DFT results

* cubic Fe2MnSi(111) surface in #225: r2SCAN γ_surf 2.40 J/m^2
* monoclinic (S4)(S6)(As4O6)2(20-3) surface in #8: r2SCAN+rVV10 γ_surf 0.12 J/m^2
* rhombohedral TbFe6Sn4(11-20) surface in #166: r2SCAN γ_surf 1.02 J/m^2
* hexagonal Be2GaN(10-12) surface in #194: r2SCAN γ_surf 0.62 J/m^2
* ZnIn2SnAs4 in I-4, (211) surface: r2SCAN+rVV10 γ_surf 0.85 J/m^2
* orthorhombic aluminum arsenate(112) surface in #63: r2SCAN γ_surf 0.61 J/m^2
* MoAs2Te2 in P63/mmc, (11-22) surface: r2SCAN+rVV10 γ_surf 0.94 J/m^2
* VPd3 in P63/mmc, (30-31) surface: r2SCAN γ_surf 1.81 J/m^2
* orthorhombic LuZrCdTl5(010) surface in #47: r2SCAN γ_surf 0.63 J/m^2
* BeAl2SiN4 in I-42m, (111) surface: r2SCAN (remark: may be polar) γ_surf 3.26 J/m^2
* orthorhombic CsSrAsSe4(101) surface in #19: r2SCAN+rVV10 (remark: perhaps lowered by a distortion) γ_surf 0.26 J/m^2
* orthorhombic V4O9(100) surface in #62: r2SCAN γ_surf 0.37 J/m^2
* orthorhombic Pb4La4Ti7O24(021) surface in #64: r2SCAN (remark: may be polar) γ_surf 1.56 J/m^2
* monoclinic Tl2SrSb4Si4O20(110) surface in #7: r2SCAN+rVV10 (remark: may be polar) γ_surf 1.24 J/m^2
* rhombohedral KNaCu6S4(0001) surface in #166: r2SCAN γ_surf 0.27 J/m^2
* rhombohedral silver antimony sulfide(10-11) surface in #148: r2SCAN+rVV10 γ_surf 0.35 J/m^2
* CsCl-type LiAg(211) surface in #221: r2SCAN γ_surf 0.78 J/m^2
* hexagonal ScNb4MoB12(10-16) surface in #191: r2SCAN γ_surf 2.00 J/m^2
* orthorhombic HgTiMoO6(130) surface in #60: r2SCAN γ_surf 0.35 J/m^2
* orthorhombic Ga2SbAs(120) surface in #31: r2SCAN+rVV10 γ_surf 0.64 J/m^2
* rhombohedral HfSeS(01-18) surface in #160: r2SCAN+rVV10 γ_surf 0.55 J/m^2
* orthorhombic SrTi2O5(010) surface in #65: r2SCAN γ_surf 0.90 J/m^2
* T2-MgAl2C2 in P-3m1, (01-12) surface: r2SCAN γ_surf 1.75 J/m^2
* tetragonal RbTlCu2Ge2S6(100) surface in #103: r2SCAN γ_surf 0.16 J/m^2